Computed values

At the r²SCAN on r²SCAN+rVV10 geometries level, a surface O atom (bonded to 3 Al, and to N of the adsorbate; 0.2 Å below the adsorbate-free surface's top heavy atom) beside intact adsorbed NH on clean (0001)-oriented α-Al₂O₃ surface (adsorbed at an areal density of 0.73/nm²) shows a Bader charge of O (ground state) of -1.20 e and a Bader charge of O (with the core hole, counting its charge) of -0.72 e.
According to r²SCAN on r²SCAN+rVV10 geometries, a surface O atom (bonded to H and 2 Hf; donating an H bond to O; 0.2 Å below the adsorbate-free surface's top heavy atom) beside the adsorbed product of the step O-HfCl3* + H2O → O-HfCl2(OH)* + HCl (earlier: HfCl4 binds at O-H and loses Cl as HCl) on (001)-oriented monoclinic HfO₂ after surface hydroxylation (7.6 × 10¹⁴ OH/cm² in bridging sites) (adsorbed at an areal density of 0.95/nm²) (remark: the product may have lower forms) has a Bader charge of O (ground state) of -1.33 e and a Bader charge of O (with the core hole, counting its charge) of -0.82 e.